Simulation summary

- gas-phase dissociative ionization e⁻ + NHEt → CH2=NH⁺ + CH3 + 2 e⁻, parent molecule: ethylaminyl radical: PBE0-D3(BJ)//ωB97X-D3(BJ) (remark: not checked against measurements) thermochemical threshold energy at 0 K 10.76 eV
- the aqueous equilibrium [LaF5]²⁻ + F⁻ ⇌ [LaF6]³⁻: ωB97M-V/C-PCM//B3LYP-D4 with no outer waters (remark: the same calculation in ωB97M-V/SMD missed its lab check) log10 of the binding constant at 25 °C 9.5
- anti-CdI2-type disilver monofluoride, crystal structure from r2SCAN: r²SCAN + SOC + Boltzmann transport with a constant mean free path (remark: not checked against measurements) transverse orbital magnetoresistance Δρ/ρ (averaged over three axes, with field times mean free path at 100 T nm) 0.13 %, transverse orbital magnetoresistance Δρ/ρ (averaged over three axes, with field times mean free path at 1000 T nm) 10 %, longitudinal orbital magnetoresistance Δρ/ρ (averaged over three axes, with field times mean free path at 100 T nm) 0.031 %, longitudinal orbital magnetoresistance Δρ/ρ (averaged over three axes, with field times mean free path at 1000 T nm) 2.5 %
- reaction Ru(C6H6)(chd)* → Ru(cyclo[CCHCHCHCHCH])(chd)* + H* on Ru(10-15), chd: 1,3-cyclohexadiene: optB88-vdW//rev-vdW-DF2 (remark: the same calculation in rev-vdW-DF2 missed its lab check) activation barrier from the adsorbed reactant 0.28 eV, energy of the transition state relative to the gas-phase reactant -3.51 eV